Calculated properties

When AsPO4 (Cmcm, no. 63) is calculated with r2SCAN, the formation enthalpy is -1.78 eV atom⁻¹.
We ran r2SCAN on CaAg2Cu4 (I4/mmm, no. 139) and found that its formation enthalpy is 0.01 eV atom⁻¹.
When Ta2VIr3Rh3Zn3 (Imm2) is calculated with r2SCAN+D3(BJ), the formation enthalpy is -0.61 eV atom⁻¹.
We ran r2SCAN on TbSCl (P4/nmm, no. 129) and found that its formation enthalpy is -2.29 eV atom⁻¹.
We ran RPA@r2SCAN on infinite-layer CaCuO2 and found that its formation enthalpy is -1.95 eV atom⁻¹.
We ran optB88-vdW on HfTaIr4Zn2 (P4/mmm) (remark: doubtful: it includes the strain energy of another functional's geometry) and found that its formation enthalpy is -0.64 eV atom⁻¹.
When ordered NaAgBr1.5I0.5 (P4/mmm, no. 123) is calculated with vdW-DF-cx, the formation enthalpy is -1.14 eV atom⁻¹.
We ran PBEsol on ScTa5 (P-62m, no. 189) and found that its formation enthalpy is 0.31 eV atom⁻¹.
We ran TPSS on ordered W0.5Mo0.5O2 (Cmmm, no. 65) (remark: doubtful: it includes the strain energy of another functional's geometry) and found that its formation enthalpy is -1.86 eV atom⁻¹.
We ran r2SCAN on WMo2Al (Ama2, no. 40) and found that its formation enthalpy is -0.20 eV atom⁻¹.
We ran PBEsol on SrCaAuAl (Amm2) and found that its formation enthalpy is -0.46 eV atom⁻¹.
We ran r2SCAN on Ti3Mo (Cmcm) and found that its formation enthalpy is -0.03 eV atom⁻¹.